HSE gives near-interfacial oxygen vacancy in the SiO₂/Si(110) system (3.4 Å into the amorphous SiO2 from interface 2, at a site bonded to 2 Si) (remark: one site in one model; shallow levels aren't counted) a stable charge across the gap of Si of 0.00 e.

HSE predicts that O_i near the interfaces of Hf₀.₅Zr₀.₅O₂ with a SiO₂ interlayer on Si(001) (0.1 Å into the amorphous Hf0.5Zr0.5O2 from interface 2, the first interface of SiO2 with Hf0.5Zr0.5O2, bonded to 1 Si + 2 Zr at charge 0, bonded to 1 Si + 2 Zr at charge -2) (remark: one site in one model; shallow levels aren't counted; the defect moves or rebonds away from this site; its depth differs with its charge) has a stable charge across the gap of Si of -2 e.

HISS predicts that As substituting for the Si of a Si dangling bond back-bonded to two N and one O, near the Si₂N₂O/Si(001) interface (3.4 Å into the amorphous Si2N2O from interface 2) (remark: one site in one model; shallow levels aren't counted) has a stable charge across the gap of Si of 0.00 e.

TASK predicts that a regular Si atom (as a self-trapping site) near the interface of HfO2/SiO2 on Si(001) (2.5 Å into the amorphous SiO2 from interface 4, the lower (001) face of Si against SiO2, at a site bonded to 4 O) (remark: one site in one model; shallow levels aren't counted) has a stable charge across the gap of Si of 0.00 e.

TASK predicts that an N-vacancy center plus extra H in the near-interface region of the Si₃N₄/Si(001) structure (3.7 Å into the amorphous Si3N4 from interface 1) (remark: one site in one model; shallow levels aren't counted) has a stable charge across the gap of Si of 0.00 e.

HSE gives Si on Hf's site near the interface of HfO2 on Si(001) (6.2 Å into the amorphous HfO2 from interface 2, the lower (001) face of Si against HfO2, at a site bonded to 6 O) (remark: one site in one model; shallow levels aren't counted; includes a wider rearrangement of the stack) a stable charge across the gap of Si of 0.00 e.

HSE predicts that a Si dangling bond (backed by three Si, a centre of the Pb family) with Sb in place of the Si near the interface of Si4O5N2 on Si(001) (0.9 Å into the Si from interface 1) (remark: one site in one model; shallow levels aren't counted) has a stable charge across the gap of Si of 0.00 e.